Simulation summary

compound  symmetry  system  theory  result
ZrIrZnIn  F-43m  -  DFT-LDA  N(E) within ~0.2 eV of E$_{F}$ 0.258 states/eV per atom; average Fermi velocity 2.805 10⁵ m/s
rhombohedral Pt$_{4}$Ag  No. 166  -  HSE  N(E) within ~0.2 eV of E$_{F}$ 0.803 states/eV per atom
rhombohedral YNiAuZn  No. 160  -  GGA-PBEsol  N(E) within ~0.2 eV of E$_{F}$ 0.555 states/eV per atom; average Fermi velocity 5.319 10⁵ m/s; G$_{H}$ 35.48 GPa; polycrystalline Young's modulus (Hill) 95.16 GPa; elastic constant C$_{11}$ 169.5 GPa; elastic constant C$_{12}$ 90.61 GPa
Ta4Al2CN  P-3m1  -  vdW-DF3-opt1  N(E) within ~0.2 eV of E$_{F}$ 0.269 states/eV per atom
hexagonal BaCdPb  No. 194  -  GGA-PBEsol  N(E) within ~0.2 eV of E$_{F}$ 0.194 states/eV per atom; G$_{H}$ 20.05 GPa; polycrystalline Young's modulus (Hill) 48.92 GPa; elastic constant C$_{11}$ 79.97 GPa; elastic constant C$_{12}$ 21.98 GPa; elastic constant C$_{13}$ 22.31 GPa
tetragonal Hf$_{4}$RhIn  No. 123  -1.2% biaxial strain in the (001) plane  DFT-LDA  N(E) within ~0.2 eV of E$_{F}$ 0.728 states/eV per atom
trigonal EuMn$_{2}$P$_{2}$  No. 164  on the lattice of EuMn2As2  vdW-DF-cx+U  N(E) within ~0.2 eV of E$_{F}$ 0.715 states/eV per atom; degree of spin polarisation around E$_{F}$ 6.34 %; max. atomic spin moment m$_{s}$ 6.694 Bohr magnetons
trigonal Pt$_{3}$S$_{2}$Se$_{2}$Te$_{2}$  No. 156  -  HISS  N(E) within ~0.2 eV of E$_{F}$ 0.253 states/eV per atom
tetragonal HfPd$_{2}$Au  No. 139  -  HISS  N(E) within ~0.2 eV of E$_{F}$ 0.248 states/eV per atom; average Fermi velocity 7.810 10⁵ m/s
tetragonal In$_{3}$AuSb$_{4}$  No. 121  on the lattice of In3GaSb4  MS-PBEl  N(E) within ~0.2 eV of E$_{F}$ 0.587 states/eV per atom
In2Te  Cmcm  -  GGA-PBEsol  N(E) within ~0.2 eV of E$_{F}$ 0.404 states/eV per atom
AlB2-type hafnium diboride  No. 191  +1% uniaxial strain along [1-100]  GGA-PBEsol  N(E) within ~0.2 eV of E$_{F}$ 0.096 states/eV per atom; strain-induced change in total energy 1.747 meV/atom; uniaxial stress σ (positive in tension) 5.691 GPa